Simulation summary

| Crystal | Symmetry | Case | Method | Remark | Result |
|---|---|---|---|---|---|
| VRh5 | Cmmm | - | HSE06 hybrid DFT | - | density of states within about 0.2 eV of the Fermi energy 0.519 states/eV per atom |
| Co1 Fe4 | Fmmm, orthorhombic | - | DFT (PBEsol) | - | density of states within about 0.2 eV of the Fermi energy 0.985 states/eV per atom; spin polarization near the Fermi level 10.52 %; maximum local spin moment 2.424 Bohr magnetons |
| (010)-oriented Mg1 Pt2 Si2 surface | C2/m, monoclinic | film 13.7 angstroms in thickness | r2SCAN+SOC | - | density of states within about 0.2 eV of the Fermi energy 0.318 states/eV per atom |
| CoPdGe2Si2 | R3m | (11-20) surface, 7.9 Å film | r2SCAN meta-GGA | - | density of states within about 0.2 eV of the Fermi energy 0.433 states/eV per atom |
| Mo1 Pt2 | Immm, orthorhombic | - | DFT (PBEsol) | - | density of states within about 0.2 eV of the Fermi energy 0.613 states/eV per atom; avg. Fermi velocity v_F 5.324 10⁵ m/s |
| (010)-oriented orthorhombic copper germanium selenide surface | - | film 5.8 angstroms in thickness | r2SCAN+D3(BJ) | - | density of states within about 0.2 eV of the Fermi energy 0.162 states/eV per atom |
| Y2IrNi | P21/m | (010) surface, 4.1 Å film | r2SCAN+rVV10 | doubtful | density of states within about 0.2 eV of the Fermi energy 0.799 states/eV per atom |
| Ru6 Ti5 W1 | - | film, in (001) orientation,, ~13 Å thick ({110} of the parent cubic lattice), outermost Ru replaced by Al | r2SCAN meta-GGA | - | density of states within about 0.2 eV of the Fermi energy 0.473 states/eV per atom |
| (001)-oriented Ga6 Pd1 Ru5 surface | Immm, orthorhombic | film 19.1 angstroms in thickness | DFT (PBEsol) | - | density of states within about 0.2 eV of the Fermi energy 0.787 states/eV per atom |
| BaZn2AsSb | P4/nmm | (100) surface, 4.8 Å film | r2SCAN meta-GGA | - | density of states within about 0.2 eV of the Fermi energy 0.316 states/eV per atom |
| (112̄0)-oriented In1 Mg1 Zn1 surface | P6̄m2, hexagonal | film 13.9 angstroms in thickness | HSE06 hybrid DFT | - | density of states within about 0.2 eV of the Fermi energy 0.355 states/eV per atom |
| (101̄0)-oriented Ba1 Rh2 Sn1 surface | P6₃/mmc, hexagonal | film 11.8 angstroms in thickness | HSE06 hybrid DFT | - | density of states within about 0.2 eV of the Fermi energy 0.442 states/eV per atom |
| Ag2 Al1 In1 Sc4 | R3̄m, rhombohedral | - | EV93 | - | density of states within about 0.2 eV of the Fermi energy 0.825 states/eV per atom |
| (112̄0)-oriented Au2 Cu1 Sn3 surface | P6₃22, hexagonal | film 3.7 angstroms in thickness | r2SCAN meta-GGA | - | density of states within about 0.2 eV of the Fermi energy 0.435 states/eV per atom |
| N5 Ti2 V1 Zr2 | I4mm, tetragonal | - | HSE06 hybrid DFT | - | density of states within about 0.2 eV of the Fermi energy 0.369 states/eV per atom |
| (112̄0)-oriented Au1 Bi1 Pd1 Sn1 surface | P3m1, trigonal | film 6.4 angstroms in thickness | BLYP | doubtful | density of states within about 0.2 eV of the Fermi energy 0.745 states/eV per atom |
| MoCr8 | - | (101) film, about 8 Å thick ({310} on the underlying cubic axes) | HSE06 hybrid DFT | - | density of states within about 0.2 eV of the Fermi energy 0.611 states/eV per atom |
| (100)-oriented Ba1 Ga2 In2 surface | I4/mmm, tetragonal | film 4.7 angstroms in thickness | DFT (PBEsol) | - | density of states within about 0.2 eV of the Fermi energy 0.801 states/eV per atom |
| (010)-oriented Mo1 N1 Ta1 surface | Cm, monoclinic | film 4.4 angstroms in thickness | DFT (PBEsol) | - | density of states within about 0.2 eV of the Fermi energy 0.623 states/eV per atom |
| (101)-oriented Cr1 V8 surface | I4/mmm, tetragonal | film 8.4 angstroms in thickness | HSE06 hybrid DFT | - | density of states within about 0.2 eV of the Fermi energy 0.938 states/eV per atom |
| Ni2 Sb2 Y1 | - | film, in (100) orientation,, ~9 Å thick, indexed on the ordered crystal's axes | r2SCAN meta-GGA | - | density of states within about 0.2 eV of the Fermi energy 0.520 states/eV per atom |
| FePt2 | I4/mmm | - | MS1 | - | density of states within about 0.2 eV of the Fermi energy 0.607 states/eV per atom; avg. Fermi velocity v_F 5.910 10⁵ m/s; spin polarization near the Fermi level -29.82 %; maximum local spin moment 3.194 Bohr magnetons |
| Rh5 Zn1 | - | film, in (101) orientation,, around 10 Å thick, {331} surface in the parent cubic setting | HSE06 hybrid DFT | - | density of states within about 0.2 eV of the Fermi energy 0.804 states/eV per atom |
| La3Cu2Sn2 | Immm | (100) surface, 6.6 Å film | DFT (PBEsol) | - | density of states within about 0.2 eV of the Fermi energy 1.398 states/eV per atom; maximum local spin moment 0.088 Bohr magnetons |